First-principles data

When SiSn [Cm, monoclinic] (+1.5% isotropic strain within the (001) plane) is calculated with r²SCAN (remark: doubtful: the average over energy may be far from the value at the Fermi level itself, and can even change the other way), the average DOS within approximately ±0.2 eV of the Fermi level is 0.032 states/eV per atom.
We ran r²SCAN on Mn2Sb2Te5 [P-3m1] and found that its net magnetization is 1.11 Bohr magnetons per atom.
When W₆Ir₅Pt [Pmm2, orthorhombic] is calculated with PW91, the calculated energy gap is 0.00 eV.
We ran MACE-MPA-0 (machine-learned potential) on NaBiTe₂ [I4₁/amd, tetragonal] (remark: without LO-TO splitting) and found that its ω_max(Γ) is 129 1/cm.
We ran SevenNet-l3i5 (machine-learned potential) on PrFe₂GaPb [I4mm, tetragonal] (remark: not the ground state) and found that its elastic modulus C11 is 82.17 GPa, its elastic modulus C12 is 54.55 GPa, its elastic modulus C13 is 60.48 GPa, its elastic modulus C33 is 87.49 GPa and its elastic modulus C44 is -190.1 GPa.
We ran GGA-PBE on Hf₉Cr₄Co [P6₃/mmc, hexagonal] and found that its ΔEf is -0.06 eV atom⁻¹.
When Sc2InGaO6 [R3] is calculated with GGA-PBEsol (remark: doubtful), the directional harmonic mean hole mass ⟨1/mh*⟩⁻¹ is 2.225 mₑ.
We ran GGA-PBE on Mg6ZnSn [P4/mmm] and found that its calculated energy gap is 0.00 eV.